Computed values

Al<sub>2</sub>TaVO<sub>8</sub> in Cm, neutral Al vacancy (site 1 of 2), supercell of 36 atoms; DFT-PBEsol; largest spin moment on one atom: 0.487 μB